{"formula": "ZnGeTeO₆", "sg": "#150", "xc": "r²SCAN", "r2SCAN electronic dielectric constant": 4.06}